crystal, symmetry, method, nearest-neighbour bond length d(Mo–Te) [Å]
MoTe₃ (molybdenum telluride), #14, r2SCAN+rVV10, 2.65